We ran r2SCAN+rVV10 on an inhibitor layer of (diethylamino)trimethylsilane (bound by SiMe3(NEt2) + H* → SiC3H9* + C4H11N) on methylated amorphous SiO2 (a model of SiOCH), with 2.8 Si-CH3 and 1.4 OH per nm² (1.45 nm² cell) (remark: this method missed its lab check on layers' densities and losses; another form might fill its gaps; one patch of a glass that a learned potential made; the slab may have a lower form) and found that its saturation coverage (until sites run out or further molecules gain over 0.5 eV less than the first) is 0.7 molecules per nm². We ran r2SCAN meta-GGA on an O atom (bonded to 1 In, 1 Ga and 1 Zn at 1.90 to 2.12 Å) in a-InGaZnO₄ (low density, 4.75 g/cc) (defect-free, quenched sample 5) (remark: such values missed their lab check; a learned potential made the glass) and found that its quadrupole coupling C_Q of ¹⁷O is 5.70 MHz and its field-gradient asymmetry η is 0.52. We ran r2SCAN+rVV10 on SiBr₄ on an otherwise clean Ru(0001) surface (coverage 0.99 per nm², intact) (remark: at best metastable, as a reacted form is lower in r2SCAN+rVV10) and found that its net Bader charge on the adsorbate is -0.13 e and its work function change on adsorption is -1.00 eV. When a C atom (bonded to 3 H and N; one of 5 alike) of intact adsorbed HfCp(NMe2)3 on bare m-HfO₂(1̄11) surface (coverage 0.76 per nm²) is calculated with PBEsol ΔSCF on r2SCAN+rVV10 geometries (remark: not checked against measurements), the core-level C 1s binding-energy shift (relative to C bonded to 3 H and N in gaseous HfCp(NMe2)3) is -0.53 eV. When a surface Si atom (bonded to 3 Si, and to N of the adsorbate; 0.2 Å below the adsorbate-free surface's top heavy atom) beside intact adsorbed SiMe3(NMe2) on bare Si(100), with buckled dimers (p(2×2)) (coverage 0.85 per nm²) is calculated with r2SCAN on r2SCAN+rVV10 geometries, the Bader charge of Si (ground state) is 0.29 e and the Bader charge of Si (with the core hole, counting its charge) is -0.53 e. We ran r2SCAN+rVV10 on a t-ZrO₂ (112) slab in vacuum (P42/nmc, 8 cation layers) (indexed on a 3.6 × 3.6 × 5.2 Å cell, with 1 NH3 taken up on each face per 37 Å² cell) (remark: not checked against measurements; it may have no barrier to the lower form; sensitive to the arrangement of H; only metastable) and found that its mean bond length in cation layer 7 (counted from the face with the higher vacuum level) is 2.121 Å and its mean bond length in cation layer 8 (counted from the face with the higher vacuum level) is 2.102 Å. We ran harmonic transition-state theory on RPBE//rev-vdW-DF2 on the elementary step C₂H₂_ad → 2 CH_ad on Rh(111) with a N precoverage of 4.0 × 10¹⁴ atoms/cm² (1.01 nm² cell) (remark: the saddle has no imaginary mode on a rigid slab; any barrier to entering the layer is left out; DFT didn't follow the whole path) and found that its log10 of the reaction probability per collision from the gas (300 °C, if the layer doesn't block it) is 0.0. When loss of one H atom from adsorbed WO(OH) to the surface, forming WO₂* and H*, on Si-terminated WSi₂(112) in the tetragonal phase is calculated with harmonic transition-state theory on r2SCAN+rVV10//rev-vdW-DF2 (remark: the same calculation in rev-vdW-DF2 missed its lab check on barriers; the surface itself rearranges), the log10 of the backward rate constant in s⁻¹ (300 °C, per site at unit coverages) is -1.6. When the reaction AcOH → C2H3O2* + H* (by C-H scission; AcOH = acetic acid) on clean molybdenum (110) surface (1.12 nm² cell) is calculated with r2SCAN+rVV10 (remark: this method missed its lab check on barriers; the adsorbed molecule has a nearly broken bond), the activation barrier (from the adsorbed state) is 0.71 eV.